formula  space group  case  theory  remark  result  experiment
Rb3K3Te2SSe3  R3  -  SOGGA11  -  CBM effective mass 0.58 mₑ  -
tetragonal PdPt3Zn4  P4/mmm, tetragonal  -  r2SCAN+D3(BJ)-ATM+SOC  -  enthalpy of formation -0.59 eV/atom  -
Hf2CuGa  Fm-3m  -  GGA-PBEsol  without LO-TO splitting  highest optical phonon frequency at Γ 192 cm⁻¹  -
rhombohedral CaHgO2  R-3m, rhombohedral  -  DD-r2SCANH  -  calculated minimum direct band gap 5.279 eV  -
tetragonal TiNbZn2  P4/mmm, tetragonal  -  GGA-PBEsol  -  room-temperature resistivity 18.4 μΩ-cm  -
tetragonal ordered SrS0.5Se0.5  P4/mmm, tetragonal  -  r²SCAN  -  calculated minimum direct band gap 2.758 eV  -
tetragonal K2CdSnS4  I-42m, tetragonal  at 3 gigapascals  HSE06  -  calculated energy gap 3.35 eV  K2CdSnS4 (monoclinic) at ambient pressure: band gap 2.2 eV
AgInAt4  I-4  +1.6% biaxial strain in the (001) plane  GGA-PBEsol  doubtful  mean electronic dielectric constant ε_∞ 6.254; long-wavelength index of refraction (isotropic average) 2.501  -